Calculated properties

Na₂H₂SSe [Pm]
functional: rSCAN
mean electron mass: 0.33 m_e

KNa₂POS₃ [Cm]
functional: PBEsol
energy of formation: -1.27 eV/atom

Ag3TiAl4 [P4/mmm], on the lattice of Ag3CoAl4
functional: TM
density of states within about 0.2 eV of the Fermi level: 0.288 states/eV per atom

MgCd₂Zn₃S₆ [Pmm2]
functional: r2SCAN
mean electron mass: 0.20 m_e

B2 AuMg, +2.25% (001) biaxial strain
functional: HSE06
remark: doubtful: the k-mesh, or the interpolation on it, may be too coarse
lowest optical phonon at the zone centre (negative if imaginary): 182.9 cm⁻¹

CsNaPtH₂ [R3m]
functional: r2SCAN
mean electron mass: 0.66 m_e

LaYCuZn [F4̄3m]
functional: PBEsol+SOC
energy of formation: -0.20 eV/atom

Cs₄H₄Se₃S [Cm]
functional: r2SCAN
mean electronic relative permittivity: 2.806
long-wavelength refractive index (mean over directions): 1.675

Cu2ZnSiO4 [I-4]
functional: SevenNet-l3i5 (machine-learned potential)
volume: 11.6 Å³/atom

zinc-blende GaN [F-43m], -3% biaxial strain in the (110) plane
functional: PET-MAD-S 1.6 (machine-learned potential)
energy relative to the unstrained cell: 27.49 meV/atom
mean in-plane stress, positive in tension: -13.35 GPa

Sr₂LaRuO₆ [P1̄]
functional: mBJ
remark: not the ground state
largest spin moment on one atom: 2.152 μB

BeCaSnSiP4 [I-4]
functional: r2SCAN
static permittivity: 12.4

Pb₄CGe₃ [Amm2]
functional: HSE06
remark: doubtful
density of states within about 0.2 eV of the Fermi level: 0.257 states/eV per atom

rock-salt InSe, +2.25% (001) biaxial strain
functional: PBEsol+SOC
remark: doubtful: the k-mesh, or the interpolation on it, may be too coarse
energy relative to the unstrained cell: 6.540 meV/atom
mean in-plane stress, positive in tension: 1.610 GPa

BeOsGe [I4mm], on the lattice of BeOsSi
functional: PBEsol
remark: without LO-TO splitting
top optical phonon: 544 cm-1

Ti₆C [P3̄1m]
functional: PET-OMAD-S (machine-learned potential)
remark: without LO-TO splitting
top optical phonon: 615 cm-1

NiGe [P4/nmm], -4.5% biaxial strain in the (110) plane, other dimensions held
functional: HISS
remark: without LO-TO splitting
top optical phonon: 371 cm-1

ScSi2NbO8 [I-4m2]
functional: PET-OMat-S (machine-learned potential)
volume: 10.7 Å³/atom

CaAg₂In [Fm3̄m]
functional: r2SCAN
lowest optical phonon at the zone centre (negative if imaginary): 67.53 cm⁻¹

MnAu₂Ga [Fm3̄m], uniaxial strain ε = +1.2% along [110]
functional: HSE06
lowest optical phonon at the zone centre (negative if imaginary): 69.32 cm⁻¹

Mo₂CSi [Pmn2₁]
functional: BLYP
remark: doubtful: it includes the strain energy of another functional's geometry
energy of formation: -0.01 eV/atom

Rh₃Cu₂In [P4/mmm], constrained to the Rh₃Zn₂In lattice
functional: PBEsol
net moment: 0.22 μB/atom

ordered Ga₀.₅Al₀.₅BN₂ [Amm2]
functional: r2SCAN
longest distance from Al to its first shell of neighbours: 1.848 Å

KPbIrH₆ [P3m1]
functional: r2SCAN
volume: 13.2 Å³/atom